Calculated properties

DFT-r2SCAN predicts that Y2InGaC2O2 (#156) (SL with (m, n) = (1, 1)) has a volume of 14.7 Å3/atom.
PET-OMat-S (machine-learned potential) predicts that chromium monocarbide (#194) has a volume of 8.4 Å3/atom.
RS-DDH predicts that K2TaNbO6 (#160) (SL with (m, n) = (1, 1)) has a median energy of optical transitions of 8.610 eV.
DD-r2SCANH gives Bi2Se2ICl (#156) (SL with (m, n) = (1, 1)) a calculated E_gap of 1.74 eV.
RPA@PBEsol predicts that TaCo (Pm-3m) (remark: not the ground state; doubtful: it includes the strain energy of another functional's geometry) has an E_f of -0.10 eV per atom.
DFT (LDA) gives rhombohedral BiAlO3 (R3c) a calculated E_gap of 2.92 eV.
DFT-PBEsol gives TiNbIr2SiGe (#156) (SL with (m, n) = (1, 1)) a K_0 of 235 GPa.
DFT-HSE06 predicts that Sr2SiGeO6 (#123) (SL with (m, n) = (1, 1)) has a median energy of optical transitions of 12.61 eV.